crystal & system & functional & remark & result \\
\hline
amorphous Si3N4 with 4.3 NH2 and 4.3 NH per nm² & reaction N-H* + B2H6 → N-B2H5* + H2, 1.16 nm² cell & r2SCAN+rVV10 & its edge-sharing tetrahedra may be unusually reactive; one patch of a glass that a learned potential made; other bonds change too; the slab has a lower form & length of the new B-N bond in the product 1.42 Å \\
GaN(10-10) surface without adsorbates & reaction B(C2H5)3(g) → B(C2H5)2* + C2H5* (dissociative adsorption; B(C2H5)2 goes to the N atom and C2H5 to the Ga atom) at two top atoms that surface each other across a trough (bare Ga and bare N), surface cell area 1.32 nm² & r2SCAN+rVV10 & - & length of the new B-N bond in the product 1.49 Å; length of the new C-Ga bond in the product 1.99 Å \\